Computed values

ZrAlC2 in P4/mmm, (110) slab, t_film = 6.8 Å
functional: MACE-MPA-0 (machine-learned potential)
E_surf: 1.30 J m⁻²

Ta in Im-3m, (111) surface, 4.7 Å film
functional: PBEsol
E_surf: 3.01 J m⁻²
lab value: Ta (Im-3m): mean surface energy 2.5 J/m² (at the melting point)

MoGeSi in I4mm, (110) slab, t_film = 11.5 Å
functional: PBEsol
E_surf: 2.20 J m⁻²

Cd2AsCl in P3m1, (11-20) slab, t_film = 6.6 Å
functional: PBEsol
E_surf: 0.20 J m⁻²

RhCo in R-3m, (10-11) slab, t_film = 9.0 Å
functional: PBEsol
E_surf: 2.53 J m⁻²

ZB InP, (110) slab, t_film = 12.5 Å
functional: r2SCAN
remark: doubtful: it includes the strain energy of another functional's geometry
E_surf: 0.72 J m⁻²
lab value: surface energy 0.86 J/m² (single crystal, (110) face, indentation bend fracture)

SnSSe in I4_1md, (110) slab, t_film = 5.3 Å
functional: PET-OMat-S (machine-learned potential)
E_surf: 0.22 J m⁻²

zinc-blende ZnSe in F-43m, (110) slab, t_film = 12.2 Å
functional: AM05
remark: doubtful: it includes the strain energy of another functional's geometry
E_surf: 0.40 J m⁻²
lab value: surface energy 0.6 J/m² ((110) face, fracture energy, fracture experiments)

FeCo2Pt3 in C2/m, (010) slab, t_film = 5.7 Å
functional: EAM (force field)
E_surf: 2.59 J m⁻²

SrLaGaO4 in I4mm, (100) slab, t_film = 3.8 Å
functional: LAK
remark: doubtful: it includes the strain energy of another functional's geometry
E_surf: 1.03 J m⁻²

FeB4 in Pnnm, (010) surface, 7.9 Å film
functional: r2SCAN
remark: doubtful: it includes the strain energy of another functional's geometry
E_surf: 3.70 J m⁻²

YAl3N4 in C2/m, (100) slab, t_film = 14.8 Å
functional: PBEsol
remark: doubtful: it includes the strain energy of another functional's geometry
E_surf: 2.18 J m⁻²

ScInN2 in P4/mmm, (110) slab, t_film = 4.6 Å
functional: LDA
remark: doubtful: it includes the strain energy of another functional's geometry
E_surf: 1.19 J m⁻²

ZnHgSeTe in R3m, (11-20) slab, t_film = 4.3 Å
functional: PBEsol
E_surf: 0.14 J m⁻²

NiCr2Te4 in C2/m, (001) slab, t_film = 17.9 Å
functional: r2SCAN
remark: doubtful: it includes the strain energy of another functional's geometry
E_surf: 0.91 J m⁻²

C49-TiSi2, (001) slab, t_film = 8.9 Å
functional: LDA
remark: doubtful: it includes the strain energy of another functional's geometry
E_surf: 1.96 J m⁻²